DFT results

With r2SCAN+U, we obtain for V2FeMn3F12 (space group Cmm2) a shear modulus G of 30 GPa and a tensile modulus of 83 GPa. Calculations on BeWB (space group P-6m2) with DFT-r2SCAN yield a shear modulus G of 224.6 GPa and a tensile modulus of 534 GPa. Calculations on W2Fe3MnNaO12 (space group R3) with r2SCAN+U yield a shear modulus G of 41 GPa and a tensile modulus of 110 GPa. With DFT-PBEsol, we obtain for Mn4V5C2 (space group I4/mmm) a shear modulus G of 141 GPa and a tensile modulus of 361 GPa. With DFT-r2SCAN, we obtain for Pb3Zr5Si (space group P63/mcm) a shear modulus G of 71 GPa and a tensile modulus of 175 GPa. With r2SCAN+rVV10, we obtain for BeB2C2 (space group Pmmn) a shear modulus G of 164 GPa and a tensile modulus of 389 GPa. With r2SCAN+rVV10, we obtain for MoYB4 (space group Pbam) a shear modulus G of 202 GPa and a tensile modulus of 466 GPa. Calculations on Mo2MgO7 (space group P-1) with DFT-r2SCAN yield a shear modulus G of 37 GPa and a tensile modulus of 92 GPa. With DFT-r2SCAN, we obtain for RbPO3 (space group R3m) a shear modulus G of 6 GPa and a tensile modulus of 16 GPa. Calculations on VAs (space group P63/mmc) with r2SCAN+rVV10 yield a shear modulus G of 82.2 GPa and a tensile modulus of 198 GPa. With DFT-r2SCAN, we obtain for AlB3O6 (space group C2/c) a shear modulus G of 189 GPa and a tensile modulus of 448 GPa. Calculations on ReW2CrSrNa3O12 (space group P1) with r2SCAN+U yield a shear modulus G of 102 GPa and a tensile modulus of 251 GPa. Calculations on SbAs (space group C2/m) with r2SCAN+rVV10 yield a shear modulus G of 15 GPa and a tensile modulus of 38 GPa. With r2SCAN+rVV10, we obtain for Hg2IF (space group P-421m) a shear modulus G of 5 GPa and a tensile modulus of 13 GPa. With DFT-r2SCAN, we obtain for TaNiB (space group Pmmn) a shear modulus G of 162 GPa and a tensile modulus of 409 GPa. Calculations on RuTiO4 (space group I41/a) with DFT-r2SCAN yield a shear modulus G of 104 GPa and a tensile modulus of 275 GPa. Calculations on ScBi3O6 (space group R-3) with DFT-r2SCAN yield a shear modulus G of 36 GPa and a tensile modulus of 92 GPa. Calculations on CoCuNaSe2 (space group P3m1) with DFT-r2SCAN yield a shear modulus G of 22 GPa and a tensile modulus of 57 GPa. With DFT-r2SCAN, we obtain for Ga8GeAs6Te (space group F-43m) a shear modulus G of 43 GPa and a tensile modulus of 106 GPa. With DFT-r2SCAN, we obtain for Fe2YSiC (space group Cmcm) a shear modulus G of 83 GPa and a tensile modulus of 208 GPa. With DFT-r2SCAN, we obtain for Mn2HfH2 (space group I-4) a shear modulus G of 69 GPa and a tensile modulus of 153 GPa. Calculations on Fe9O14 (space group P21/c) with r2SCAN+U yield a shear modulus G of 87 GPa and a tensile modulus of 228 GPa. Calculations on Al8Ga6ZnIrSc16 (space group Fm-3m) with DFT-r2SCAN yield a shear modulus G of 39 GPa and a tensile modulus of 102 GPa. Calculations on CdMg5O6 (space group C2/m) with DFT-r2SCAN yield a shear modulus G of 108 GPa and a tensile modulus of 265 GPa. With DFT-r2SCAN, we obtain for Be5WTa3B3 (space group P-6m2) a shear modulus G of 218 GPa and a tensile modulus of 503 GPa. With DFT-r2SCAN, we obtain for NbRbO3 (space group P4mm) a shear modulus G of 32 GPa and a tensile modulus of 83 GPa. With DFT-r2SCAN, we obtain for ordered Sn0.5Ge0.5P2 (space group Pbam) a shear modulus G of 15 GPa and a tensile modulus of 36 GPa. Calculations on InZnAgSe3 (space group Cm) with r2SCAN+rVV10 yield a shear modulus G of 17 GPa and a tensile modulus of 46 GPa. Calculations on CoMnYSi2 (space group I-4m2) with DFT-r2SCAN yield a shear modulus G of 77 GPa and a tensile modulus of 192 GPa. With DFT-r2SCAN, we obtain for Mg5I2O12 (space group R-3) a shear modulus G of 78 GPa and a tensile modulus of 197 GPa. With DFT-r2SCAN, we obtain for Be2Rh3As (space group P-3m1) a shear modulus G of 78 GPa and a tensile modulus of 207 GPa. Calculations on MnTa2Ti (space group F-43m) with DFT-r2SCAN yield a shear modulus G of 64 GPa and a tensile modulus of 166 GPa.